Calculated properties

Calculations on a pair made of the Cr interstitial and a B substitutional (Crᵢ–B_Si) in c-silicon (charge 0, spin 5/2, about C3v symmetry, nucleus: B with 4 Si at 2.07 to 2.17 Å and 1 Cr at 2.25 Å, part of the defect, 2.25 Å from the atom with the most spin) with HSE (remark: in a test radical the isotropic part was over 25% off the all-electron value) yield an isotropic ¹¹B hyperfine coupling a of -6.34 MHz and an axial ¹¹B hyperfine coupling b (A∥ = a + 2b) of 0.93 MHz.
Calculations on an O atom (bonded to 2 In, 1 Ga and 1 Zn; 3.57 Å from the defect) at interstitial H (charge -1; as a hydroxyl; nearest metals In at 2.3 Å, Zn at 2.5 Å, In at 2.6 Å, Zn at 2.8 Å and In at 2.9 Å) in amorphous indium gallium zinc oxide with an atomic ratio of In:Ga:Zn = 4:2:3 with r²SCAN (remark: not checked against measurements; a learned potential made the glass; metals trap two of the electrons, and in HSE06 such forms are almost never as stable as charge +1; includes a lasting rearrangement of the glass; without the cell's charged background, about 0.2 eV higher per unit of positive charge; with the core hole its sign may differ) yield an initial-state O 1s binding-energy shift (relative to its element's mean in the defect-free film) of 0.09 eV and an initial-state O 1s binding-energy shift (relative to the same atom without the defect) of -0.10 eV.
With HSE06 on r²SCAN geometries, we obtain for an In atom (bonded to 5 O; 3.99 Å from the defect) at an O vacancy (charge +2; the missing O was bonded to 2 In, 1 Ga and 1 Zn; nearest metals In at 2.3 Å, Zn at 2.4 Å, In at 2.5 Å, Ga at 2.8 Å and Zn at 3.3 Å) in am-InGaZnO₄ (remark: such values missed their lab check, which had only other elements; a learned potential made the glass) a quadrupole coupling C_Q of ¹¹⁵In of -175 MHz.
Calculations on SiFN(CH₃)₂* dissociation to N(CH₃)₂* and SiF* on the silicon-terminated (021) surface of C49-phase TiSi₂ (a < c < b setting) with optB88-vdW//rev-vdW-DF2 (remark: not checked against measurements) yield a reaction energy (each species adsorbed separately) of -0.34 eV.